First-principles data

DFT (r2SCAN) predicts that polar orthorhombic (Pca21) Hf0.5Zr0.5O2 ((111) film at 0% biaxial strain, one quasi-random Hf16Zr16O64 cell, uniform polarization reversal with oxygen crossing the cation planes, through Pbcm) (remark: the same calculation in r2SCAN+rVV10 missed its lab check; real films switch at far lower fields) has an intrinsic switching field from the maximum slope of the energy path, forward of 16.5 MV/cm and an intrinsic coercive field from the maximum slope of the switching path, backward of 16.6 MV/cm. DFT (r2SCAN) gives a free-standing (001) nanofilm (thickness 1.7 nm) of TiSi<sub>2</sub> (titanium disilicide) (Fddd) (axes a, b, c in increasing length, film of 8 atomic layers with an ordered N adsorbate layer of 5.1 atoms per nm² on top, conduction along [100] at 300 K) (remark: not checked against measurements; magnetic here, unlike the bulk, perhaps spuriously; functionals differ widely on its moments) a ballistic conductance per unit width at E − E<sub>F</sub> = -0.2 eV of 11.6 G₀/nm, a ballistic conductance per unit width at E − E<sub>F</sub> = -0.1 eV of 11.0 G₀/nm, a ballistic conductance per unit width at E − E<sub>F</sub> = +0.1 eV of 9.86 G₀/nm and a ballistic conductance per unit width at E − E<sub>F</sub> = +0.2 eV of 10.6 G₀/nm. RPBE on rescaled r²SCAN geometries gives the pair of off-center substitutional C atoms on Ni sites in NiAl (nickel monoaluminide) (Pm-3m) (CsCl-type structure, 108-site supercell, pair separation 3.18 Å, lattice-site separation 2.86 Å, 1 common host neighbor, each C coordinated to 1 Ni and 4 Al) (remark: not checked against measurements; the lone C has another site of nearly the same energy; may include binding to the vacancy beside C) a binding energy (positive for attraction) of 0.240 eV. transition-state theory on HSE06-D3(BJ)//r²SCAN+rVV10 predicts that the reaction N-H* + HfCp2Me2 → N-Hf(C5H5)2Me* + CH4 (HfCp2Me2 = bis(cyclopentadienyl)dimethylhafnium) on AlN(0001) slab in which three of every four top aluminum atoms carry NH<sub>2</sub> and the fourth carries NH<sub>3</sub> (1.00 nm² slab cell, gas phase at 10 Pa) (remark: r2SCAN+rVV10 missed its lab check on sticking probabilities; a higher saddle may lie on the way; an approximate top, which may be no true saddle; the polar slab has an unscreened field; the saddle may be that of another motion; with estimated vibrations) has a base-10 logarithm of the per-site net rate in s⁻¹ at 150 °C, assuming no competing reactions of -21.3, a base-10 logarithm of the per-site net rate in s⁻¹ at 250 °C, assuming no competing reactions of -17.6, a base-10 logarithm of the per-site net rate in s⁻¹ at 350 °C, assuming no competing reactions of -14.9 and a base-10 logarithm of the per-site net rate in s⁻¹ at 450 °C, assuming no competing reactions of -13.0. transition-state theory on rev-vdW-DF2//r²SCAN+rVV10 gives the etch step *WO + *F → WOF(g) (the W is an adatom, and takes F from the terrace) on W(110) with 0.9 F per nm² on its terrace (1.13 nm² cell) (remark: not checked against measurements; the products lie above the transition state) a lg(k/s⁻¹) for passage over the barrier at 25 °C of -3.3, a lg(k/s⁻¹) for passage over the barrier at 250 °C of 3.7 and a lg(k/s⁻¹) for passage over the barrier at 600 °C of 7.4. rev-vdW-DF2 predicts that the reaction cyclo[C(C(C)(CH3))CCC(C)CHCH]* → CH3C(C)C(CC)CHCHCC* on Ru(0001) (remark: this method missed its lab check) has an E<sub>a</sub> from the adsorbed reactant of 0.84 eV. DFT (r2SCAN) predicts that the 24 Zn atoms in low-density a-InGaZnO<sub>4</sub> model with ρ = 4.75 g·cm⁻³ (defect-free, melt-quenched sample 7) (remark: not checked against measurements; a learned potential made the glass) has an initial-state σ(ΔE<sub>B</sub>) of Zn 1s across atoms of 0.35 eV, a lowest initial-state Zn 1s BE shift relative to the site average of -0.64 eV and a highest initial-state Zn 1s binding energy minus the mean for the same atoms of 0.81 eV. transition-state theory on optB88-vdW//r²SCAN+rVV10 gives bis(cyclopentadienyl)dimethylhafnium adsorbed on a full inhibitor layer of bis(dimethylamino)dimethylsilane (bound by SiMe2(NMe2)2 + H* → SiC4H12N* + C2H7N; 2.1 per nm²) on amorphous SiO<sub>2</sub> surface with an OH density of 4.1 nm⁻² (1.45 nm² slab cell, gas phase at 10 Pa) (remark: not checked against measurements; one patch of a glass that a learned potential made; the slab has a lower form; with estimated vibrations) a base-10 logarithm of the equilibrium fractional coverage of the intact adsorbate at 250 °C, without reactions of -3.7. r²SCAN+rVV10 predicts that wurtzite-phase ZnO with an uncompensated oxygen vacancy concentration of 4.17% of O sites (mechanically free, Zn<sub>48</sub>O<sub>46</sub> cell, lowest of the unconstrained pathways found for reversing the polarization of 48 formula units) (remark: not checked against measurements) has a polarization switching barrier of 62.2 meV per formula unit. HSE06 ΔSCF on r²SCAN+rVV10 geometries gives an O atom (in Cl2HHfO; bonded to H and Hf, and to Hf of the surface) of the adsorbed product of the step O-HfCl3* + H2O → O-HfCl2(OH)* + HCl (earlier: HfCl4 binds at O-H and loses Cl as HCl) on hydroxylated monoclinic HfO2(-111), with 2.3 terminal OH and 2.3 bridging OH per nm² (coverage 0.76 per nm²) (remark: its lab check passed, but had no case like this; the product may have lower forms) an E<sub>B</sub>(O 1s) (adsorbate-free surface E<sub>vac</sub> = 0, calibrated to one experimental line) of 536.91 eV and an oxygen 1s core-electron binding energy shift (ΔCEBE) from the same level in the substrate of 1.71 eV. scalar-relativistic r²SCAN gives a neutral Co atom interacting with a neutral Rb atom in vacuum (b = 0 trajectory on the lowest electronic state found, as a function of relative translational energy) (remark: not checked against measurements; r2SCAN's free Co atom has a configuration that isn't the lowest in CCSD(T)) a minimum internuclear distance at a collision energy of 1 eV of 1.924 Å, a minimum internuclear distance at a collision energy of 3 eV of 1.741 Å, a minimum internuclear distance at a collision energy of 10 eV of 1.497 Å, a minimum internuclear distance at a collision energy of 30 eV of 1.263 Å and a minimum internuclear distance at a collision energy of 100 eV of 1.009 Å. hybrid DFT (HSE06) gives an O vacancy near the interface of the (001) face of monoclinic HfO<sub>2</sub> on amorphous SiO<sub>2</sub> (site in the amorphous SiO<sub>2</sub> film, 0.6 Å off interface 1, bonds to 1 hafnium and 1 silicon) (remark: one site in one model) a net spin magnetic moment in charge state 0 of 0.00 Bohr magnetons and a closest Si···Hf approach across the vacancy at charge state 0 of 2.82 Å. LAK on r²SCAN geometries predicts that an O atom (bonded to 3 In; 3.61 Å from the defect) at interstitial H (charge +1; as a hydroxyl; nearest metals In at 2.5 Å, Ga at 2.6 Å, In at 2.7 Å, In at 2.7 Å and In at 2.8 Å) in amorphous In-Ga-Zn oxide (In:Ga:Zn = 3:1:1) (remark: such values missed their lab check; a learned potential made the glass) has a ¹⁷O quadrupolar coupling constant C_Q of 4.29 MHz. DFT (r2SCAN) gives a H<sub>i</sub> center in ferroelectric lithium niobate (remark: a lower state may be missing) an unpaired-electron count n<sub>unp</sub> at a net charge of +1 of 0.0, an unpaired-electron count n<sub>unp</sub> at a net charge of 0 of 1 and an unpaired-electron count n<sub>unp</sub> at a net charge of -1 of 0.0. DFT-PBEsol gives non-polar orthorhombic (Pbcn) HfO<sub>2</sub> with Si on 3.12% of the cation sites and uncompensated vacancies on 3.12% of the O sites (unstressed, disorder represented by a single Hf<sub>31</sub>SiO<sub>62</sub> quasirandom cell) (remark: not checked against measurements) a ΔE relative to the polar Pca2_1 phase of 70.1 meV per formula unit. rev-vdW-DF2 gives solid Zn(hmds)2 (molecular crystal, sp. gr. P21/c, Z(primitive) = 4) (remark: this method missed its lab check on differences between like compounds; melting and decomposition are ignored; this method overstates metal-organics' vapor pressures, on average over tenfold; a very soft mode may overstate the entropy and pressure; this functional's sublimation energies depend on the pseudopotentials) a decimal logarithm of the saturated vapour pressure in Pa at 25 °C of -0.9, a decimal logarithm of the saturated vapour pressure in Pa at 75 °C of 1.9, a decimal logarithm of the saturated vapour pressure in Pa at 125 °C of 4.0 and a temperature for a sublimation pressure of 1 Torr of 352 K. RPBE//rev-vdW-DF2 gives MoO2Cl2 adsorbed on Mo(321) precovered with 7.2 CH3 per nm² (1.11 nm² cell) (remark: the same calculation in rev-vdW-DF2 missed its lab check on clean surfaces; the layer rearranges into a higher form than its reference, and a lower one may exist; an adsorbed state may be short-lived; it may split as it lands; the search may have missed a lower arrangement of the layer) an adsorption energy relative to that on the clean surface (positive = destabilized) of 3.21 eV. scalar-relativistic CCSD(T) gives a neutral Zn atom interacting with a neutral Br atom in vacuum (b = 0 trajectory on the lowest electronic state found, as a function of relative translational energy) (remark: not checked against measurements) a minimum internuclear distance at a collision energy of 1 eV of 1.792 Å, a minimum internuclear distance at a collision energy of 3 eV of 1.691 Å, a minimum internuclear distance at a collision energy of 10 eV of 1.507 Å, a minimum internuclear distance at a collision energy of 30 eV of 1.284 Å, a minimum internuclear distance at a collision energy of 100 eV of 1.019 Å and a minimum internuclear distance at a collision energy of 300 eV of 0.804 Å. LAK ΔSCF on r²SCAN geometries gives a Ga atom (with a share of the trapped electrons; neighbours O at 1.87, 1.90 and 1.94 Å; nearest metal Ga at 2.38 Å; 2.24 Å from the defect) at interstitial H (charge -1; as a hydroxyl; nearest metals Ga at 2.2 Å, Ga at 2.4 Å, Zn at 2.4 Å, Zn at 2.6 Å and Zn at 2.7 Å) in a-GaZnO (Ga:Zn = 1:1) (remark: not checked against measurements; a learned potential made the glass; metals trap two of the electrons, and in HSE06 such forms are almost never as stable as charge +1; includes a lasting rearrangement of the glass; without the cell's charged background, about 0.2 eV higher per unit of positive charge) an E<sub>B</sub>(Ga 2p) − ⟨E<sub>B</sub>(Ga 2p, defect-free film)⟩ of -0.19 eV. binary-encounter-Bethe (BEB) theory on Hartree-Fock orbitals with an ωB97M-V threshold predicts that gaseous W(CO)4(NCMe) (name: (acetonitrile)tetracarbonyltungsten) (remark: not checked against measurements; its ionization threshold is unsure; Hartree-Fock's electronic state may differ from DFT's) has a total electron-impact ionization cross section at 50 eV of 21.1 Å², a total electron-impact ionization cross section at 70 eV of 22.8 Å², a total electron-impact ionization cross section at 100 eV of 22.7 Å², a total electron-impact ionization cross section at 200 eV of 18.7 Å², a total electron-impact ionization cross section at 500 eV of 11.4 Å² and a total electron-impact ionization cross section at 1000 eV of 6.99 Å². RPBE//r²SCAN+rVV10 gives the reaction Zr* + 4 F* + Si(CH3)3(OCH3)(g) → Zr vacancy + ZrF3(OCH3)(g) + SiF(CH3)3(g) at a top Zr atom (originally bonded to 6 F) on ZrF<sub>4</sub> (β polymorph), (-111) surface (surface unit cell of 1.80 nm²) (remark: r2SCAN+rVV10 missed its lab check on which materials etch) a ΔE<sub>rxn</sub> per atom removed (overall reaction) of 0.33 eV. rev-vdW-DF2 predicts that the reaction Zr(Cp)* → Zr* + (Cp)* on Si-terminated ZrSi2(021) (axes c < a < b) (remark: the saddle has no imaginary mode on a rigid slab; the surface itself rearranges; DFT didn't follow the whole path) has a stretched Zr-C bond length in the TS geometry (bond breaking) of 2.36 Å, a q<sub>ads</sub>(TS), net Bader charge of 0.22 e and a ZPE correction to the forward barrier of -0.09 eV. ωB97M-V//ωB97X-D3(BJ) predicts that the HfH<sub>2</sub> + H⁻ channel of DEA to gaseous HfH<sub>3</sub> (remark: not checked against measurements; spin-contaminated) has a minimum energy thermochemically required for the reaction at 0 K of 2.38 eV. rev-vdW-DF2 predicts that the (111) facet of NiSi, Ni/Si-terminated, with adsorbed CHC (1.16 nm² surface supercell) has a work function Φ at 0.9 nm⁻² of 4.83 eV and a q<sub>Bader</sub> per adsorbate (average, 0.9 nm⁻²) of -2.06 e. r²SCAN+rVV10 gives the reaction Ge2H6(g) → Ge2H5* + H* (dissociative adsorption) at two neighbouring rebonded atoms at a step's foot (bare Si and bare Si) on adsorbate-free Si(001)-2×1 with SB steps in the rebonded configuration (surface cell area 4.73 nm²) (remark: other bonds change too; the steps were kept buckled, though a level form with spins is lower in some methods) a ΔZPE‡ (transition state minus adsorbed state) of -0.09 eV and a zero-point energy correction to the adsorption energy before reaction of 0.01 eV. r²SCAN+rVV10 gives the reaction [C2H5O]* + Ru(dmbd)(CO)3 → [C2H5O]Ru(dmbd)(CO)2* + CO (Ru(dmbd)(CO)3 = tricarbonyl(2,3-dimethylbutadiene)ruthenium) at a full inhibitor layer of ethanol (bound by EtOH → C2H5O* + ½ H2; 6.7 per nm²), less one molecule per cell, on TiN (100), bare (1.78 nm² surface unit cell) (remark: not checked against measurements) an E(separated products) − E(separated reactants) of 1.39 eV. hybrid DFT (HSE06) gives a C<sub>O</sub> center in periclase (magnesium oxide) (charge +2, spin 1, about C2v symmetry, nucleus: Mg with 5 O at 2.01 to 2.14 Å and 1 C at 2.29 Å, 2.29 Å from the atom with the most spin, mean of 2 alike) (remark: this charge is never the stable one; the isotropic part lacks core polarization) a ²⁵Mg HFC principal component A<sub>ii</sub> (smallest in magnitude) of -4.08 MHz, a ²⁵Mg principal hyperfine coupling constant of intermediate magnitude of -4.10 MHz and a ²⁵Mg HFC principal component A<sub>ii</sub> (largest in magnitude) of -7.19 MHz. HSE06 on r²SCAN geometries gives an O atom (bonded to 2 In and 1 Ga; 3.54 Å from the defect) at interstitial H (charge -1; as a hydroxyl; nearest metals In at 2.4 Å, In at 2.7 Å, In at 2.7 Å, In at 2.8 Å and In at 3.0 Å) in a-InGaO (In:Ga = 1:2) (remark: such values missed their lab check; a learned potential made the glass; it may ionize in a larger cell; metals trap two of the electrons, and in HSE06 such forms are almost never as stable as charge +1; includes a lasting rearrangement of the glass) a ¹⁷O quadrupolar coupling constant C_Q of -5.63 MHz. ωB97X-D3(BJ) predicts that the vapor-phase ligand metathesis of AlF3 with AlCl3 giving AlClF2 and AlCl2F has a r(Al–Cl) for the bond formed in the first product of 2.06 Å, a Mayer bond order of the first product's new aluminum–chlorine bond of 1.27, a Hirshfeld charge of Al in the first product of 0.75 e, a length of the newly formed Al–F bond in the second product of 1.64 Å, a Mayer bond order of the new Al-F bond in the second product of 1.15 and a q(Al) (Hirshfeld, second product) of 0.64 e. PBE0-D3(BJ) gives gaseous SI2 a d(S-I), centre to ligand of 2.373 Å, an IAO net atomic charge on the central sulfur atom of -0.14 e and a net atomic charge of the central sulfur atom by Bader partitioning of -0.22 e. DFT-PBEsol predicts that a 6-atom Ir cluster on monolayer WSe2 (unreacted with the surface) (remark: the same calculation in r2SCAN+rVV10 missed its lab check; the program warned about an electronic state) has an energy of the heaped or upright form less the flat-lying form of -1.53 eV. PBEsol ΔSCF on r²SCAN geometries gives F on O's site next to N on O's site in rutile SnO2 (P42/mnm) (charge 0, atom: Sn with 1 N at 2.00 Å, 4 O at 2.03 to 2.08 Å and 1 F at 2.27 Å, 2.0 Å from the defect) (remark: such values missed their lab check, which had only other elements) a change in tin 3d binding energy from its perfect-crystal value of -0.11 eV.